Computed values

Formula	Space group	System	Theory	Remark	Average outward movement of the atoms coordinating the defect site [Å]	Maximum change in position of a host atom [Å]
PbPd2Lu2	P4/mbm	neutral lutetium-site vacancy, supercell of 30 atoms	DFT (r2SCAN)	-	-0.040	0.141
PdAs2	Pa-3	neutral As vacancy, 24-atom cell	DFT (LDA)	-	-0.094	0.438
Al2GaN3	P3m1	neutral gallium-on-aluminum antisite (site 3 of 4), supercell of 48 atoms	DFT-PBE	-	0.051	0.063
InCu2ScO4	P-3m1	neutral indium-site vacancy, 32-atom supercell at -1% (0001) epitaxial strain	DFT-PBEsol	-	0.164	0.293
α-Zr	P63/mmc	neutral Zr vacancy, 36-atom cell	DFT-PBE	-	-0.019	0.040
2H-molybdenum diselenide	P6_3/mmc	neutral selenium-on-molybdenum antisite, supercell of 24 atoms	PBE+D3(BJ)	-	0.096	0.166
L12 Cu3Au	Pm-3m	neutral copper-site vacancy, supercell of 32 atoms	DFT-PBEsol	-	-0.021	0.062
Ti3Sn	Pm-3m	neutral Ti-on-Sn antisite, 32-atom cell	DFT-PBEsol	-	-0.075	0.075
ordered Hf0.5Zr0.5C	P4/mmm	neutral zirconium-site vacancy, supercell of 32 atoms	DFT (r2SCAN)	-	0.097	0.100
CuSe (copper monoselenide)	P4/nmm	neutral selenium-site vacancy, supercell of 32 atoms	PBE+D3(BJ)	-	0.124	0.131
AgTi2	I4/mmm	neutral titanium-site vacancy, supercell of 27 atoms	DFT-PBE	-	-0.023	0.077
spinel zinc chromite	-	neutral zinc-site vacancy, supercell of 28 atoms	DFT-PBEsol	not the ground state	0.126	0.127